DFT results

Task: estimate the r²SCAN result for Ni₂SiP (#59).
Answer: mean Bader basin volume (Ni) 11.0 Å³, mean Bader basin volume (Si) 13.0 Å³ and mean Bader basin volume (P) 14.5 Å³

Q: What does r²SCAN+rVV10 give for BaPb2GeCl8 (P2/m)?
A: The mean Bader basin volume (Ba) is 26.0 Å³, the mean Bader basin volume (Pb) is 23.7 Å³, the mean Bader basin volume (Ge) is 17.6 Å³ and the mean Bader basin volume (Cl) is 29.7 Å³.

Task: estimate the r²SCAN+rVV10 result for CsBeGaI4 (P21/m).
Answer: mean Bader basin volume (Cs) 40.3 Å³, mean Bader basin volume (Be) 2.6 Å³, mean Bader basin volume (Ga) 25.5 Å³ and mean Bader basin volume (I) 48.7 Å³

Task: estimate the r²SCAN result for CaNaF₃ (#62).
Answer: mean Bader basin volume (Na) 8.8 Å³, mean Bader basin volume (Ca) 11.5 Å³ and mean Bader basin volume (F) 17.0 Å³

Q: What does r²SCAN give for ZrEuRbF₇ (#63)?
A: The mean Bader basin volume (Rb) is 28.0 Å³, the mean Bader basin volume (Eu) is 18.5 Å³, the mean Bader basin volume (Zr) is 9.6 Å³ and the mean Bader basin volume (F) is 16.5 Å³.

Task: estimate the r²SCAN result for Zn₂AuAg₂Cu₂ (#12).
Answer: mean Bader basin volume (Cu) 12.6 Å³, mean Bader basin volume (Ag) 16.4 Å³, mean Bader basin volume (Au) 20.2 Å³ and mean Bader basin volume (Zn) 12.3 Å³

Task: estimate the r²SCAN result for BaMgRu2O8 (P-3).
Answer: mean Bader basin volume (Ba) 24.3 Å³, mean Bader basin volume (Mg) 4.6 Å³, mean Bader basin volume (Ru) 12.8 Å³ and mean Bader basin volume (O) 16.5 Å³

Q: What does r²SCAN give for GaNi₂Y₂ (#15)?
A: The mean Bader basin volume (Y) is 16.0 Å³, the mean Bader basin volume (Ni) is 19.2 Å³ and the mean Bader basin volume (Ga) is 21.4 Å³.

Task: estimate the r²SCAN result for CuBa₂Si (#38).
Answer: mean Bader basin volume (Ba) 32.5 Å³, mean Bader basin volume (Cu) 25.8 Å³ and mean Bader basin volume (Si) 33.3 Å³

Task: estimate the r²SCAN+rVV10 result for Y5Se6 (C2/m).
Answer: mean Bader basin volume (Y) 15.6 Å³ and mean Bader basin volume (Se) 33.4 Å³

Task: estimate the r²SCAN result for Pt₂Ta₃Ti₃ (#155).
Answer: mean Bader basin volume (Ti) 10.4 Å³, mean Bader basin volume (Ta) 17.0 Å³ and mean Bader basin volume (Pt) 24.8 Å³

Q: What does r²SCAN give for AlCa₂Li (#225)?
A: The mean Bader basin volume (Li) is 4.8 Å³, the mean Bader basin volume (Ca) is 17.7 Å³ and the mean Bader basin volume (Al) is 70.4 Å³.